Simulation summary

Formula  Symmetry  Case  Method  Remark  Result
Si vacancy near the interface of SiO2 on 4H-SiC(11-20)  -  0.7 Å into the 4H-SiC from interface 2, at a site bonded to 3 C + 1 O  DFT-HSE06  one site in one model; the defect moves or rebonds away from this site  net spin moment (charge state +1) 1 μB; shortest distance across the vacancy, O-C (charge state +1) 1.42 Å; largest Hirshfeld spin of one atom, on C (charge state +1) 0.56 μB
bare (0001)-oriented ruthenium surface  -  ordered monolayer of the carboxylic acid C7H6O2 (R-COOH → RCOO* + ½ H2, R = phenyl), 3.97 molecules/nm², 2 per cell  r²SCAN+rVV10 on rev-vdW-DF2 geometries  not checked against measurements  reaction energy per molecule (from the uncoated surface and the gas, negative if favourable) -1.94 eV; work function of the uncoated surface 5.17 eV
loss of the cyclic CCHCHCHCH ligand from adsorbed Rh(cyclo-CCHCHCHCH) to the Rh(211) surface, leaving Rh*  -  -  optB88-vdW//rev-vdW-DF2  this method puts whole depositions too far uphill  reaction energy (each species adsorbed separately) 0.12 eV
MeOH adsorbed on Mo(110), with half a layer of O in threefold hollows (2×1)  -  intact molecule, surface coverage 0.89 nm^-2  r²SCAN+rVV10  -  net Bader charge on the adsorbate 0.06 e; work function change on adsorption -0.90 eV
adsorbate-free CoSi2(111) cut to expose an intact Si-Co-Si sandwich layer  -  Cl atom (bonded to Si and Co of the surface) of adsorbed atomic Cl, surface coverage 0.91 nm⁻²  PBEsol ΔSCF on r²SCAN+rVV10 geometries  not checked against measurements  core-level Cl 2p3/2 binding-energy shift (relative to Cl bonded to H in gaseous HCl, after adding the adsorbate-free surface's work function) -3.32 eV
gaseous NiCl2(C2H4)  -  -  PBE0-D3(BJ)  -  Ni-Cl distance (centre to ligand) 2.113 Å; Ni-C distance (centre to ligand) 2.302 Å; intrinsic atomic orbital charge on the central Ni 1.16 e; Bader charge on the central Ni 1.05 e
the gas-phase reaction AlMe2(NHtBu) → AlMe2(NH2) + Me2C=CH2  -  -  CCSD(T)//PBE0-D3(BJ)  not checked against measurements  activation enthalpy at 298 K (one step) 304.4 kJ/mol
Al2O3 on arsenic-terminated (001) GaAs  -  model's 5 As atoms bonded to two Ga and one Al in the GaAs in a stack  PBEsol on HSE06 geometries  atoms' shifts narrowly missed their lab check; one small model of the interface  mean initial-state As 3d binding-energy shift (relative to the mean line inside the GaAs) -0.63 eV; lowest initial-state As 3d binding-energy shift (relative to the mean line inside the GaAs) -0.78 eV; highest initial-state As 3d binding-energy shift (relative to the mean line inside the GaAs) -0.43 eV
dissociative electron attachment to gas-phase Ru(OH)3 producing Ru(OH)2⁻ and OH  -  -  r²SCAN-D4//ωB97X-D3(BJ)  not checked against measurements  thermochemical threshold energy at 0 K 1.74 eV
ordered Hf0.5Zr0.5O2  Pc, no. 7  C–vacancy complex (C_O–V_O), chemically ordered alloy, most stable configuration at every charge state  DFT-r2SCAN  its two charges lie on unlike sites or axes; not checked against measurements  transition level above valence band (+2/0) 2.14 eV; pressure coefficient of the transition level's height above the valence band (+2/0) 2 meV/GPa; pressure coefficient of the transition level's depth below the conduction band (+2/0) 11 meV/GPa
O vacancy with added H near the interface of orthorhombic Hf0.5Zr0.5O2(100) on amorphous SiO2  -  0.7 Å from interface 1, on the orthorhombic Hf0.5Zr0.5O2 side  DFT-r2SCAN  one site in one model; the passivant doesn't stay bonded at the defect; its depth differs with its charge; this method missed its lab check  O-H bond length (charge state +3) 0.979 Å; harmonic O-H stretch wavenumber (charge state +3) 3433 cm-1; anharmonic O-H stretch wavenumber (charge state +3) 3152 cm-1; harmonic O-D stretch wavenumber (charge state +3) 2500 cm-1; anharmonic O-D stretch wavenumber (charge state +3) 2352 cm-1
reaction Co(tmeda)Cl2* → CoCl2* + tmeda* on Co/Si-terminated CoSi(100)  -  tmeda: tetramethylethylenediamine  RPBE//rev-vdW-DF2  no saddle, and the path may rise further; the top lies below the separated reactants or products  energy of the proposed path's top above the adsorbed reactant -0.05 eV; energy of the proposed path's top relative to the gas-phase reactant -1.20 eV
Si2N2O  Cmc21  F on O's site next to a vacancy of O, charge +1, atom: F with 2 Si at 1.78 to 1.79 Å, part of the defect  DFT-r2SCAN  -  Bader charge of F (ground state) -0.92 e
amorphous indium zinc oxide with an atomic In:Zn ratio of 1:1  -  Zn atom (bonded to 4 O; 3.47 Å from the defect) at an O vacancy holding one H (charge +1; as H on metal; the missing O was bonded to 3 In and 1 Zn; nearest metals In at 2.0 Å, In at 2.3 Å, In at 2.5 Å, Zn at 2.6 Å and Zn at 2.6 Å)  DFT-r2SCAN  such values missed their lab check; a learned potential made the glass  quadrupole coupling C_Q of ⁶⁷Zn 21.8 MHz; field-gradient asymmetry η 0.48
rutile TiO2 with 2 La for Ti and 2 interstitial Li in 8 formula units  -  lowest arrangement found, stress-free, space group Ima2, the ideal rutile cell's axes a ≤ b  r²SCAN+rVV10  this method missed its lab check; the cell is polar, so this may be a frozen ferroelectric's response; undoped rutile TiO2 comes out much too soft  soft-mode frequency along a 62 cm-1; soft-mode frequency along b 62 cm-1; soft-mode frequency along c 160 cm-1; soft-mode share of the ionic permittivity along a 0.25; soft-mode share of the ionic permittivity along b 0.25; soft-mode share of the ionic permittivity along c 0.18
bare (111)-oriented iridium surface  -  O atom (bonded to H and C, and to Ir of the surface) of intact adsorbed EtOH, surface coverage 0.98 nm⁻²  RPBE ΔSCF on r²SCAN+rVV10 geometries  not checked against measurements  core-level O 1s binding-energy shift (relative to O bonded to H and C in gaseous EtOH, after adding the adsorbate-free surface's work function) -0.72 eV
HfF4(100) with one added HfF4 unit  -  reaction Hf* + 4 F* + Hhfac(g) → HfF3(hfac)(g) + HF(g) at the added Hf atom (originally bonded to 6 F), 1.52 nm² surface cell  RPBE//r²SCAN+rVV10  r2SCAN+rVV10 missed its lab check on which materials etch  overall reaction energy per atom removed 0.08 eV
cleavage of the CHFBr–Cl bond in gas-phase CHFClBr  -  -  ωB97M-V//ωB97X-D3(BJ)  not checked against measurements  bond dissociation energy at 0 K 3.48 eV
cation-deficient wurtzite Zn0.67Mg0.33O with 2.08% of cation sites vacant to compensate Sn on 2.08% of cation sites  -  unstressed, disorder represented by a single Zn30Mg16SnO48 quasirandom cell  DFT-PBEsol  not checked against measurements  lattice constant a 3.268 Å; lattice constant c 5.126 Å
RuSi  Pm-3m, no. 221  interstitial F atom, 1 bar F2 atmosphere, in the absence of compound formation  DFT-r2SCAN  not checked against measurements  log10 of the solubility in F atoms per host atom (100 °C) -35.8; log10 of the solubility in F atoms per host atom (400 °C) -21.6; log10 of the solubility in F atoms per host atom (800 °C) -15.0
monoclinic HfO2  -  interstitial Ta atom, charge 0, spin 1/2, about C1 symmetry, nucleus: O with 4 Hf at 2.13 to 2.31 Å and 1 Ta at 2.19 Å, 2.19 Å from the atom with the most spin  DFT-HSE06  -  net p spin on the atom (in its PAW sphere) 0.002 electrons
gaseous Al(NCO)2  -  name: bis(isocyanato)aluminium  ωB97M-V//ωB97X-D3(BJ)  -  Al 3s share of the orbital emptied by vertical ionization 49 %; Al 3p share of the orbital emptied by vertical ionization 24 %; N 2p share of the orbital emptied by vertical ionization 10 %; O 2p share of the orbital emptied by vertical ionization 5 %; N 2s share of the orbital emptied by vertical ionization 4 %; share of the orbital emptied by vertical ionization that lies outside the free atoms' occupied shells 5 %
clean w-ZnO(10-10)  -  reaction ZnCl2* + pyridine(g) → ZnCl2(py)* (py = pyridine) at a top Zn atom (originally bonded to 3 O), 1.34 nm² surface cell  r²SCAN+rVV10  not checked against measurements; a state may be metastable  reaction energy of the ligand's uptake -1.32 eV
β-phase Si3N4 (0001) surface with areal densities of 6.0 NH2/nm² and 6.0 NH/nm²  -  gain peak (mostly the antisymmetric Si-N stretch of N bonded to Hf and two Si) in the infrared difference spectrum (after less before, reacting groups only, field normal to the surface, 20 cm-1 line width) of the step N-H* + Hf(OMe)4 → N-Hf(OMe)3* + MeOH, cell area 1.5 nm²  r²SCAN+rVV10  not checked against measurements; the product may have lower forms  infrared intensity gained (per cell, as that of one line of the same height) 52 km/mol
Cu (111), bare  -  reaction Ru(tmm)(CO)3 → Ru(tmm)(CO)2* + CO* (Ru(tmm)(CO)3 = tricarbonyl(trimethylenemethane)ruthenium) at a full inhibitor layer of methanethiol (bound by MeSH → CH3S* + ½ H2; 6.1 per nm²), less one molecule per cell,, surface cell area 1.48 nm², p = 10 Pa  transition-state theory on rev-vdW-DF2//r²SCAN+rVV10  not checked against measurements; a spectator ligand has slipped on or left its metal; an unconfirmed saddle; the inhibitors move aside, over an unknown barrier; the top may be a constrained point on the way into the layer; with estimated vibrations  log10 of the rate constant of the reaction from the adsorbed state in s⁻¹ (250 °C) -5.2
orthorhombic antipolar ZrO2 (space group No. 61, Pbca) containing lutetium on 3.12% and niobium on 3.12% of its cation sites  -  unstressed, disorder represented by a single Zr30LuNbO64 quasirandom cell  DFT (LDA)  not checked against measurements  energy relative to the polar Pca21 phase -13.7 meV per formula unit
interstitial hydrogen close to the interface between pseudomorphic Al0.25Ga0.75N and GaN(0001)  -  5.0 Å into the Al0.25Ga0.75N from interface 1, the Ga face, (0001), of GaN against Al0.25Ga0.75N, bonded to 1 Ga + 1 N at charge +1, bonded to 1 Al + 2 Ga at charge -1  DFT-HSE06  one site in one model; this method missed its lab check  transition level above valence band of GaN (+1/-1) 2.83 eV; transition level below conduction band of GaN (+1/-1) 0.39 eV; transition level above valence band of Al0.25Ga0.75N (+1/-1) 2.99 eV; transition level below conduction band of Al0.25Ga0.75N (+1/-1) 0.72 eV
free-standing Hf0.5Zr0.5O2 slab (parent phase: polar orthorhombic Pca21, orientation: (001), cation layers: 6)  -  polar axis c, Hf and Zr in alternate planes, 1×2 cell, with 2 × (OH⁻ added on the positive face and H⁺ added on the negative face), doped with 2 Gd for Hf and 1 O vacancy per 53 Å² cell, dopants in the outermost cation layer at the polarization's positive face  r²SCAN+rVV10  this method missed its lab check; includes a lasting rearrangement of the host; the doped film is only metastable with the dopants in the middle  segregation energy from the film's middle (negative if favorable) -0.534 eV per Gd
reactant complex of the gas-phase reaction Al(CH3CH(CH3)O)(CH3)2 + SiH(OSiH3)3 → Al(Si(OSiH3)3)(CH3CH(CH3)O)(CH3) + CH4  -  singlet; second reactant: a molecular model of a hydride; surface modeled: silica  r²SCAN-D4//ωB97X-D3(BJ)  not checked against measurements  enthalpy at 298 K relative to the separated reactants -95.0 kJ/mol
NiSi  Pnma, no. 62  N_i migration  PBEsol on rescaled r²SCAN geometries  not checked against measurements; one hop wasn't confirmed by a DFT saddle, so a barrier may be higher; reaching this path from the most stable site may cost more  migration barrier for diffusion in three dimensions (without zero-point energy) 1.03 eV; migration barrier for diffusion in three dimensions (with zero-point energy from r2SCAN) 1.00 eV
the aqueous equilibrium [Zn(H2O)6]²⁺ + C2H3O2⁻ ⇌ [Zn(C2H3O2)(H2O)5]⁺ + H2O  -  ligand, in any protonation state: acetate  DLPNO-CCSD(T)/CBS//B3LYP-D4 plus ωB97M-V/SMD solvation with no outer waters  the same calculation in ωB97M-V/SMD missed its lab check; the method's mean absolute error on like measurements is 9.5 log units  log10 of the binding constant at 25 °C 7.2
gas-phase reaction Si(OEt)4 + H2O → Si(OH)(OEt)3 + EtOH  -  -  transition-state theory on ωB97M-V//PBE0-D3(BJ)  not checked against measurements; the barrier from the reactants' complex may be much higher  log10 of the rate per molecule in s⁻¹ under 100 Pa of the co-reactant (200 °C) -8.0; log10 of the rate per molecule in s⁻¹ under 100 Pa of the co-reactant (300 °C) -6.3; log10 of the rate per molecule in s⁻¹ under 100 Pa of the co-reactant (400 °C) -5.1